Calculated properties

| Formula | Space group | Case | Theory | Calculated band gap E<sub>g</sub> [eV] |
|---|---|---|---|---|
| Cd<sub>5</sub>STe<sub>4</sub>(100) surface | I-4m2 | 4.5 Å slab | HSE06 | 2.4 |
| Ac<sub>2</sub>SeSH<sub>2</sub> | C2/m | - | CAM-B3LYP | 6.5 |